gas-phase reaction GeMe2(OH)2 → GeMe2(OH) + OH | CCSD(T)//PBE0-D3(BJ) (remark: not checked against measurements) | enthalpy of bond dissociation at 298 K 456.2 kJ/mol
(101)-oriented α-cristobalite SiO2 capped with 4.9 OCH3 per nm² of surface, reaction OMe* + BuSH → SBu* + MeOH (BuSH = butanethiol), at a gas pressure of 10 Pa, in a 1.63 nm² simulation cell | transition-state theory on r2SCAN+rVV10 (remark: not checked against measurements) | k_B T² d ln k_des/dT for the gaseous product at 250 °C 0.32 eV | lg(A/s⁻¹), desorption of the gaseous product, T = 250 °C 15.6 | common logarithm of k_des in s⁻¹ for the volatile product at 250 °C 12.6
MoO(H2O)N* dissociation to MoON* + H2O* on β-Mo2N(001) (Mo/N termination) | r2SCAN+rVV10//rev-vdW-DF2 (remark: the same calculation in rev-vdW-DF2 missed its lab check) | activation energy (E_a) relative to the adsorbed reactant state 0.60 eV
rhenium cluster (n = 6) on a bare alpha-phase Al2O3(0001) substrate, lowest-energy 3D or upright configuration | r2SCAN+rVV10 | shortest Re-Re internuclear distance in the cluster 2.39 Å | nearest-neighbour distance to surface O 2.17 Å | net Bader charge of the cluster 0.04 e | net spin magnetisation of the cluster by Hirshfeld partitioning 2.1 μ_B | cluster adhesion energy referenced to the unrelaxed gas-phase cluster in its supported shape (positive means bound) 6.55 eV
aqueous cleavage of the Ge-Ge bond of GeH3-GeH3 (a cluster model of germanium) by F⁻, 3 more waters included explicitly, 1 mol dm⁻³ etchant, proceeds directly with no adduct | PBE0-D3(BJ)/SMD//B3LYP-D4 (remark: this method missed its lab check) | Gibbs free energy of the reactant complex relative to the separated reactants at 25 °C 30.9 kJ/mol | Gibbs energy of the first intermediate relative to the separated reactants (with the bond broken and a new group on the center, 25 °C) 136.7 kJ/mol | ΔG(separated reactants → Int2) at 25 °C, with the bond cleaved and a new substituent on the central atom 138.3 kJ/mol | Gibbs free energy of TS3 (H transfer) relative to the separated reactants at 25 °C 152.5 kJ/mol | product-complex free energy at 25 °C, referenced to the free reactants 71.3 kJ/mol
CHOH(ads) → HCO(ads) + H(ads) on the Mo(110) surface | rev-vdW-DF2 | stretched O-H bond length in the TS geometry (bond breaking) 1.26 Å | imaginary frequency of the transition state (magnitude, rigid slab) 1440 cm^-1 | q_Bader(ads) at the TS -0.99 e | ZPVE correction to the forward barrier height -0.20 eV
BC3Lu3 (space group Cmcm), r2SCAN-relaxed structure, a < b < c | PBEsol | ρλ along the a axis at constant λ 44.0 ×10⁻¹⁶ Ω m² | resistivity–mean free path product for transport along b, constant-λ approximation 42.3 ×10⁻¹⁶ Ω m² | ρ₀λ product along c (constant mean free path approximation) 38.1 ×10⁻¹⁶ Ω m² | resistivity × mean free path (constant MFP, based on direction-averaged conductivity) 41.3 ×10⁻¹⁶ Ω m²
fluorosilicate glass (SiOF) with 7% F (modelled as Si36F8O68), reaction Si-F + H2O → Si-OH + HF of one molecule with one Si-F bond, at one 1.58 Å bond picked as typical, with the attacked Si bonded to F at 1.58, O at 1.60, O at 1.61 and O at 1.61 Å, and the leaving F to 1 Si | r2SCAN+rVV10 (remark: barely checked against measurements; the glass is a bond-switching model; probably about 0.2 eV too low, to judge by coupled cluster on molecules) | TS energy (relative to the isolated molecule and bare glass) 0.86 eV | ΔE‡ relative to the molecule's lowest minimum beside the bond 0.93 eV